Computed values

| Crystal | Space group | System | Method | Remark | Result |
|---|---|---|---|---|---|
| CoPd3Si4 | Pm | Al_Co defect, site fraction 1/4 | r2SCAN+rVV10 | - | substitution energy 1.74 eV |
| Rh3Zn2Sb | P-3m1 | - | PBEsol | - | energy of formation -0.44 eV per atom |
| 1T-platinum disulphide | - | vanadium-for-Pt substitution, dopant: V, 11.1% | LDA | - | largest spin moment on one atom 1.292 μB |
| Hf3TaNi2 | Fmm2 | - | HSE06 | - | theoretical band gap 0.00 eV |
| CdHgMgO3 | Cc | - | MACE-MPA-0 (machine-learned potential) | - | bulk modulus 96 GPa |
| KMg2Cd2As3 | R-3m | Ar_i^0 defect, periodic cell with 32 atoms | r2SCAN | - | theoretical widest gap near the Fermi level 0.636 eV; theoretical gap between filled and empty levels 0.636 eV |
| zirconium titanate | I4_1md | (110)-oriented surface, film 4.7 angstroms in thickness | r2SCAN | - | electron affinity 3.78 eV |
| scheelite-type lithium scandium tetrafluoride | - | (001)-oriented surface, film 12.5 angstroms in thickness | HSE06 | - | ionization potential 10.83 eV |
| SrZnC2O6 | R-3 | S_O defect, site fraction 1/24 | r2SCAN | - | theoretical widest gap near the Fermi level 3.982 eV; theoretical gap between filled and empty levels 3.982 eV |
| Sc2MoSi2 | P4/mbm | Nb substituting for Sc, 1 in 12 | r2SCAN | - | lattice constant a 6.668 Å; lattice constant c 3.812 Å; mean distance from the doped site to its 6 nearest neighbours 2.722 Å; change in volume per atom -1.225 % |
| YIrSi | Pnma | Hf_Y defect, dopant: Hf, 12.5% | HSE06 | - | density of states within about 0.4 eV of the Fermi level 0.239 states/eV per atom |
| Pt5Ni4 | - | slab cut parallel to the (001) plane, film thickness ~8 Å, {210}-oriented with respect to the parent cubic axes, Ir in place of the outermost Ni | HSE06 | - | theoretical band gap 0.00 eV |
| Co6Pd | R-3m | (11-20)-oriented surface, film 6.3 angstroms in thickness | PBEsol | - | theoretical band gap 0.00 eV |
| TiNb3Ga2 | Cmmm | - | HSE06 | - | theoretical band gap 0.00 eV |
| Sr2CaGa2P4 | P1 | - | r2SCAN | - | energy of formation -1.04 eV per atom |
| NbVMo2F12 | I4/mmm | - | MS1 | not the ground state | density of states within about 0.4 eV of the Fermi level 0.282 states/eV per atom; spin polarisation near the Fermi level -17.57 %; largest spin moment on one atom 2.540 μB |